Calculated properties

## dissociative ionization of gaseous GeCl3I into GeCl2I + Cl⁺ + 2 e⁻ by electron impact
B2GP-PLYP-D3(BJ)//ωB97X-D3(BJ) results
remark: not checked against measurements
thermochemical reaction threshold ΔE(0 K): 16.53 eV

## initially bare Si(100), with buckled dimers (p(2×2)), then modified (added HF: 1.7 per nm²), recoil ejection of F from the surface, kick along the outward normal to the F atom, which has 1 F-Si bond to the surface and is outermost, 1.18 nm² cell at 0 K
r²SCAN results
remark: Bader's method divides the host's own bonds unreliably
mean Bader charge ⟨q_Si⟩ of its bonding partners before the recoil: 0.82 e

## bare TiN(100) surface, reaction [C5H7O2]* + TiCl4 → Cl* + [C5H7O2]TiCl3* at a full inhibitor layer of acetylacetone (enol) (bound by Hacac → C5H7O2* + ½ H2; 3.4 per nm²), 1.78 nm² cell, gas at 10 Pa
transition-state theory on optB88-vdW//r2SCAN+rVV10 results
remark: not checked against measurements; from a constrained structure, not a true saddle; the adsorbed precursor is ionized, so this holds only at about one per cell; the top may be a constrained point on the way into the layer; with estimated vibrations
Arrhenius Ea of the reaction from the adsorbed state at 250 °C: 1.94 eV
base-10 logarithm of the unimolecular rate constant from the adsorbed state in s⁻¹ at 250 °C: -7.2
log10 of the one-way (forward) rate per site in s⁻¹ at 250 °C, with no reverse reaction: -10.8

## Al atom dissolved interstitially in amorphous W36Si14N50, relaxed from the largest voids, mean over sites
r²SCAN results
remark: a learned potential made the glass
q_Bader(Al) at the energy minimum: 2.35 e
Bader atomic volume of Al in the relaxed resting position: 5.3 Å3
magnetic moment of Al at rest (not at a saddle point): 0.0 μB
shortest interatomic distance from Al after relaxation: 1.87 Å

## 4H-SiC, Ge atom occupying a Si lattice site (GeSi), 4H polytype, hexagonal (h) Si site, neutral
r²SCAN results
d(Ge–C) for the 4 closest C atoms: 1.96 Å
Ge–C stretching force constant for the 4 nearest C neighbors: 10.7 eV/Å²

## hydrogenated amorphous silicon, with 10% H (modelled as H12Si108), one Ar atom
transition-state theory on rev-vdW-DF2 on r2SCAN+rVV10 geometries results
remark: not checked against measurements; a learned potential made the glass; uncertain by an order of magnitude or more; a real film may be far more permeable
log10 permeability in mol/(m s Pa) at 25 °C (dilute-gas limit, median of 5 cells): -79.2
log10 permeability in mol/(m s Pa) at 200 °C (dilute-gas limit, median of 5 cells): -55.2
log10 permeability in mol/(m s Pa) at 400 °C (dilute-gas limit, median of 5 cells): -43.1

## aqueous [Ba(OH)2(H2O)5], distorted capped trigonal prismatic, singlet
B3LYP-D4/C-PCM with no outer waters results
highest harmonic vibrational frequency: 3849 cm⁻¹

## GaN, Ga vacancy (VGa), charge -2, spin 1/2, about Cs symmetry, nucleus: N with 4 Ga at 1.94 to 1.96 Å, 2.97 Å from the atom with the most spin, mean of 2 alike
DD-PBE0 on HSE06 geometries results
isotropic ¹⁴N hfcc: 4.64 MHz
¹⁴N dipolar HFCC A_dip (A∥ = A_iso + 2A_dip): 2.08 MHz
CQ(¹⁴N): -0.06 MHz
integrated spin magnetization in the atom's Voronoi volume: 0.036 electrons